compound, space group, case, theory, result
V2MoGe2, No. 127, +1% equibiaxial strain in (110), r2SCAN meta-GGA, lattice parameter a 6.596 angstrom; length of lattice vector c 3.340 angstrom; ρ_calc 7.843 g/cm^3; average nearest-neighbor distance 2.513 angstrom; shortest Mo–X distance (X in the first shell) 2.550 angstrom; longest Mo–X distance (X = first-shell neighbor) 2.578 angstrom
CaSn2Te3, No. 71, -, r2SCAN meta-GGA, lattice parameter a 4.522 angstrom; length of lattice vector b 6.375 angstrom; length of lattice vector c 13.62 angstrom; ρ_calc 5.585 g/cm^3; average nearest-neighbor distance 3.188 angstrom
ordered Rb2K4Sb0.5As0.5Bi, No. 44, at a pressure of 1 GPa, DFT (PBEsol), lattice parameter a 6.056 angstrom; length of lattice vector b 20.64 angstrom; length of lattice vector c 10.48 angstrom; ρ_calc 3.218 g/cm^3; average nearest-neighbor distance 3.405 angstrom; shortest As–X distance (X in the first shell) 3.281 angstrom
Rb2SnClBr5, No. 107, -, HSE06 hybrid DFT, lattice parameter a 7.668 angstrom; length of lattice vector c 10.77 angstrom; ρ_calc 3.800 g/cm^3; average nearest-neighbor distance 2.843 angstrom